Calculated properties

formula; space group; case; method; lattice heat conductivity [W/m·K]; lattice thermal conductivity κ_l in the absence of isotopic disorder [W/m·K]; lattice thermal conductivity κ_L for 100 nm grains [W/m·K]; lattice thermal diffusivity α_L [mm²/s]; isochoric volumetric heat capacity [MJ/(m³ K)]; anharmonic phonon line width in % of frequency (heat-capacity-weighted average)
SrMnGe2O6; C2/c; at 600 K; r2SCAN+U; 2.5; 2.5; 2.1; 0.86; 2.91; 4.3